{"formula": "the reaction C2* → 2 C* on Si/Ti-terminated C54-TiSi2(131) (axes a < b < c)", "xc": "optB88-vdW//rev-vdW-DF2", "remark": "not checked against measurements; the surface itself rearranges", "energy change of the surface reaction, each species adsorbed on its own [eV]": 0.44}
{"formula": "non-crystalline Al2O3 with 7.2 surface OH groups per square nanometer", "case": "reaction [C4H12NSi]* + Ru(tmm)(CO)3 → [C4H12NSi]Ru(tmm)(CO)2* + CO (Ru(tmm)(CO)3 = tricarbonyl(trimethylenemethane)ruthenium) at a full inhibitor layer of bis(dimethylamino)dimethylsilane (bound by SiMe2(NMe2)2 + H* → SiC4H12N* + C2H7N; 1.8 per nm²), less one molecule per cell,, supercell area of 1.11 nm²", "xc": "ωB97M-V//r2SCAN+rVV10", "remark": "not checked against measurements; one patch of a glass that a learned potential made; the slab has a lower form", "reaction energy to the adsorbed products, relative to the separated reactants [eV]": 0.13, "net reaction energy with reactants and products at infinite separation [eV]": 0.42}
{"formula": "splitting of surface-bound SiHOCH(CH2N(CH3)2)(CH3) into surface-bound SiOCH(CH2N(CH3)2)(CH3) and one hydrogen adatom on the (111) face of copper", "xc": "RPBE//rev-vdW-DF2", "remark": "not checked against measurements", "energy change of the surface reaction, each species adsorbed on its own [eV]": 0.09}
{"formula": "non-crystalline HfO2 with 6.7 surface OH groups per square nanometer", "case": "reaction O-H* + MoCl5 → O-MoCl4* + HCl at a full inhibitor layer of aniline (bound by aniline + OH* → C6H6N* + H2O; 4.2 per nm²), less one molecule per cell,, supercell area of 1.19 nm²", "xc": "r2SCAN+rVV10", "remark": "not checked against measurements; one patch of a glass that a learned potential made; other bonds change too", "reaction energy to the adsorbed products, relative to the separated reactants [eV]": -1.29, "net reaction energy with reactants and products at infinite separation [eV]": -1.58}